Computed values

With r2SCAN, we obtain for an O atom (bonded to 1 In and 2 Ga; 3.08 Å from the defect) at an O vacancy (charge 0; the missing O was bonded to 1 Ga and 2 Zn; nearest metals Ga at 1.4 Å, Zn at 1.8 Å, Zn at 1.9 Å, Ga at 2.9 Å and Ga at 3.0 Å) in a-InGaZnO₄ cooled at a rate of 3 × 10¹² K/s (remark: not checked against measurements; a learned potential made the glass; with the core hole its sign may differ) an O 1s binding energy shift without final-state effects, relative to the O average in the defect-free film of 0.31 eV and an initial-state oxygen 1s core-electron binding energy minus that of the same atom without the defect of 0.03 eV.